Calculated properties

formula  space group  case  method  remark  result  experiment
ZnS  P42/mnm  (001) surface, 11.4 Å film  DFT (r2SCAN)  -  calculated band gap 2.96 eV  ZnS (sphalerite, F-43m): band gap = 3.8 eV (p-type)
Al1 Si1 Sr1  P$\bar{6}$m2  Ga$_{\mathrm{Si}}$ defect, substituted fraction x = 1/8  PW91  -  substitution energy -0.08 eV  -
Al1 Ga3 N4  Pmc2$_1$  Mg$_{\mathrm{Al}}$ defect, substituted fraction x = 1/4  DFT (PBE)  -  lattice constant a 3.209 Å; lattice constant b 11.13 Å; lattice constant c 5.212 Å; mean distance from the doped site to its 4 nearest neighbours 2.048 Å; change in volume per atom 1.400 %  -
K1 Li1 O6 Ta2  R3  Li$_{\mathrm{Ta}}$[0] defect (site 1 of 2), periodic cell with 30 atoms  DFT (PBEsol)  -  mean outward shift of the defect site's first shell of neighbours 0.207 Å; largest shift of a host atom 0.381 Å  -
O2 Zr1(100) surface  P4$_2$/nmc  film thickness 3.6 Å  DFT (PBE)  -  ionization energy 6.33 eV  -
Hf1 O8 Ta3  Pmmm  -  MACE-MPA-0 (machine-learned potential)  -  volume 12.2 Å³/atom  -
LiInAg6O4  R-3m  -  DFT-LDA  doubtful: it includes the strain energy of another functional's geometry  formation energy -0.40 eV/atom  -
Ga1 In1 S1 Se1  P$\bar{6}$m2  In$_{\mathrm{Ga}}$[0] defect, 32-atom supercell, referenced to the pure elements  r²SCAN+D4  doubtful: it includes the strain energy of another functional's geometry  formation energy 0.15 eV  -
rucklidgeite (PbBi2Te4)  R-3m  sheet, 2 layers  hybrid DFT (HSE06)  -  calculated smallest direct gap 1.080 eV  -
Si  -  P$_{\mathrm{Si}}$ defect, dopant: P, 6.25%  DFT (PBEsol)  -  lattice constant a 5.409 Å; mean distance from the doped site to its 4 nearest neighbours 2.356 Å; change in volume per atom -1.434 %  -
Mo3Te5Se  -  sheet  PW91  doubtful  ionization energy 4.88 eV  -
Co3 Si4 V2  P$\bar{3}$m1  -  DFT (PBE)  doubtful: it includes the strain energy of another functional's geometry  formation energy -0.30 eV/atom  -
F3 Fe1 Na1(110) surface  Cmcm  film thickness 12.1 Å  PET-OMat-S (machine-learned potential)  -  surface energy 0.60 J/m2  -
Hf$_2$CSn MAX phase  -  Sn$_{\mathrm{Hf}}$[0] defect, 32-atom supercell, referenced to the pure elements  PET-OMat-S (machine-learned potential)  -  formation energy 4.35 eV  -
Br2 Ca1  -  (001) film, t ≈ 11 Å, outermost Ca atoms replaced with Pb  DFT (PBE)  -  ionization energy 6.14 eV  -
Mo2 Ta1(100) surface  Fmmm  film thickness 9.5 Å  WC  -  density of states within about 0.2 eV of the Fermi level 1.030 states/eV per atom  -